Task: estimate the RPBE ΔSCF on r2SCAN+rVV10 geometries result for a surface Ti atom (bonded to 5 N, and to Cl of the adsorbate; 0.1 Å above the adsorbate-free surface's top heavy atom) beside the adsorbed product of the step TaCl5 → TaCl4* + Cl* on bare TiN(100) (coverage 0.86 per nm²) (remark: its lab check passed, but had no case like this; the product may have lower forms).
Answer: Ti 2p3/2 chemical shift referenced to the substrate's own Ti 2p3/2 line 0.46 eV

Q: What does r2SCAN+rVV10 give for wurtzite AlN with Zn on 8.33% of the cation sites and Hf on 8.33% of the cation sites ((0001) film at -1% biaxial strain, one quasi-random Al40Zn4Hf4N48 cell, uniform polarization reversal through the layered hexagonal structure) (remark: this method missed its lab check; real films switch at far lower fields)?
A: The intrinsic Ec from the steepest slope of the path (forward) is 35.5 MV/cm and the theoretical intrinsic coercivity from the steepest slope of the polarization-reversal path, backward is 35.5 MV/cm.

Task: estimate the DD-PBE0 on HSE06 geometries result for a N_O-Ca_Al pair in α-Al2O3 (charge +1, spin 1/2, about C1 symmetry, nucleus: O with 1 N at 1.42 Å and 2 Al at 1.87 to 2.07 Å, 1.42 Å from the atom with the most spin) (remark: this charge is never the stable one).
Answer: isotropic hyperfine interaction with the oxygen-17 nucleus -9.87 MHz, ¹⁷O anisotropic hfi parameter (A∥ − a)/2 -15.4 MHz, ¹⁷O CQ -14.0 MHz and ∫(ρ↑ − ρ↓) dV over the atom's Voronoi cell 0.068 electrons

Task: estimate the LAK on r2SCAN geometries result for a Ga atom (bonded to 5 O; 2.31 Å from the defect) at interstitial H (charge -1; as a hydroxyl; nearest metals Ga at 2.3 Å, Ga at 2.5 Å, Ga at 2.5 Å, Ga at 2.6 Å and In at 3.0 Å) in non-crystalline In-Ga oxide of metal composition In:Ga = 1:2 (remark: such values missed their lab check; a learned potential made the glass; metals trap two of the electrons, and in HSE06 such forms are almost never as stable as charge +1; includes a lasting rearrangement of the glass).
Answer: ⁷¹Ga quadrupolar coupling constant C_Q 16.1 MHz

Q: What does rev-vdW-DF2 give for 6-layer WSe2 stacked AbA BcB AbA BcB CaC AbA from bottom to top (sites lettered from the bottom, anions in capitals) (remark: not checked against measurements)?
A: The energy of the valence band top measured from the vacuum level above is -5.166 eV and the conduction band minimum relative to the top vacuum level is -4.155 eV.

Task: estimate the HSE06 ΔSCF on r2SCAN+rVV10 geometries result for a Hf atom (in C6H17HfN2O; bonded to O and 2 N, and to 3 O of the surface) of the adsorbed product of the step O-Hf(NEtMe)3* + H2O → O-Hf(NEtMe)2(OH)* + HNEtMe (earlier: Hf(NEtMe)4 binds at O-H and loses NEtMe as HNEtMe) on amorphous HfO2 with 6.7 OH per nm² (coverage 0.84 per nm²) (remark: its lab check passed, but had no case like this; one small patch, and a learned potential made the glass; the product may have lower forms; less sure for a transition metal in a compound).
Answer: Hf 4f7/2 chemical shift referenced to the substrate's own Hf 4f7/2 line -0.59 eV

Task: estimate the PBEsol ΔSCF on r2SCAN+rVV10 geometries result for a Sn atom (in Br2Sn; bonded to 2 Br, and to 2 O of the surface) of the adsorbed product of the step O-H* + O-SnBr3* → (O)2SnBr2* + HBr (earlier: SnBr4 binds at O-H and loses Br as HBr) on amorphous SiO2 with 4.1 OH per nm² (coverage 0.69 per nm²) (remark: its lab check passed, but had no case like this; one small patch, and a learned potential made the glass; the surface is metastable, as it has a lower form; its calibration, in a metal, may not carry over; the product may have lower forms).
Answer: Sn 3d5/2 core ionization energy (relative to the vacuum level of the surface with no adsorbate, calibrated using one experimental peak) 494.03 eV

Q: What does ωB97M-V/SMD//B3LYP-D4 give for H3PO4-assisted hydrolysis of the Si–H bond of the silicon cluster model Si(SiH3)2(OH)-H in aqueous solution (3 further explicit waters, etchant at 1 mol/L, associative path) (remark: this method missed its lab check; the change with temperature is unreliable)?
A: The Gibbs energy of activation at 80 °C taken as the largest increase from the reactants or any preceding minimum is 119.2 kJ mol⁻¹, the log10 of the Eyring rate constant per bond (s⁻¹) at 80 °C and 1 M etchant is -4.8, the Gibbs energy of activation at 160 °C taken as the largest increase from the reactants or any preceding minimum is 136.1 kJ mol⁻¹ and the log10 of the Eyring rate constant per bond (s⁻¹) at 160 °C and 1 M etchant is -3.5.

Task: estimate the LAK with a full core hole on r2SCAN geometries result for an O atom (neighbours Ga at 1.90 Å (which has 4 O), Ga at 1.93 Å (4 O), Ga at 1.97 Å (4 O); 1.5 Å from the defect) at an O vacancy (charge +2; the missing O was bonded to 3 Ga; nearest metals Ga at 1.4 Å, Ga at 2.2 Å, Ga at 2.4 Å, Ga at 3.4 Å and Ga at 3.5 Å) in non-crystalline In-Ga oxide of metal composition In:Ga = 1:5 (1 eV broadening, energy scale calibrated to ZnO's measured peak) (remark: such values missed their lab check; a learned potential made the glass; the structure isn't a minimum in HSE06; includes a lasting rearrangement of the glass).
Answer: O K-edge absorption onset at a cross section of 0.25 Mb 532.63 eV, O K-edge XAS intensity-weighted average energy (IWAE, 528–548 eV) 538.44 eV, energy of the 1st of 2 peaks in the oxygen K-edge X-ray absorption spectrum 535.2 eV and O K-edge XAS peak position (peak 2 of 2) 545.9 eV

Q: What does optB88-vdW//rev-vdW-DF2 give for the reaction Mo((CH3)3CN)2(N(CH3)2)2* → Mo((CH3)3CN)2(CH3NCH2)(N(CH3)2)* + H* on Mo(110) precovered with 24.0 B per nm² (1.75 nm² cell) (remark: the same calculation in rev-vdW-DF2 missed its lab check on clean surfaces' barriers; the search may have missed a lower arrangement of the layer; the products may have a lower form, or attract)?
A: The reverse barrier height, Eb,rev, from products at infinite separation on the surface is 0.93 eV.

Q: What does HSE06-D3(BJ)//r2SCAN+rVV10 give for the etch step (*Ge)2(*GeH)Ge• + HF(g) → (*Ge)2(*GeH)GeF + H(g) (the dangling bond taking F from HF) on (2×1) Ge(100) with one hydrogen atom chemisorbed on each atom of the surface dimers (1.28 nm² cell) (remark: its k-points omit Γ, so the gap may be too wide)?
A: The theoretical electronic band gap of the thin slab prior to the step, with surface states included is 1.09 eV, the energy of the highest occupied state of the initial slab, referenced to vacuum is -5.12 eV, the energy of the lowest unoccupied state of the initial slab, referenced to vacuum is -4.03 eV, the theoretical thin-slab E_gap incl. surface states after reaction and desorption of any volatile product is 1.75 eV, the vacuum-referenced energy of the slab's highest occupied state after reaction and desorption of any volatile product is -5.41 eV and the lowest unoccupied energy level of the slab relative to vacuum after the reaction step and removal of any gaseous product is -3.66 eV.

Task: estimate the HISS result for near-interface N_O in an a-SiO2/a-InGaZnO4 stack (6.5 Å into the amorphous InGaZnO4 from interface 1, at a site bonded to 1 Ga + 1 In + 1 Zn) (remark: one site in one model; includes a wider rearrangement of the stack; a lower state of another sort isn't counted; not converged with the cell's size; an unsure charge correction; the same calculation in HSE06 missed its lab check).
Answer: thermodynamic charge-state transition energy (+5/+4) measured from the valence band top of amorphous InGaZnO4 1.77 eV